First-principles data

Crystal	System	Theory	Remark	Result
AlN(10-10) with every surface Al capped by one NH2 and every surface N by one H	reaction N-AlMe2* + H → N-AlMe(CH2)* + H2 (hydrogen abstraction by a radical; following N-H* + AlMe3 → N-AlMe2* + CH4; the grafted Al is bonded to one N and one NH2 of the surface), 0.93 nm² cell	r2SCAN+rVV10	charges from the smooth valence density	Bader charge on the reacting C atom in the transition state -0.70 e
bare (0001) face of ruthenium	reaction PhNMe2 → C8H10N* + H* (by C-H scission; PhNMe2 = N,N-dimethylaniline), 1.01 nm² cell	r2SCAN+rVV10	-	Bader charge of the reacting C atom at the transition state 0.16 e; Bader charge of the reacting H atom at the transition state 0.01 e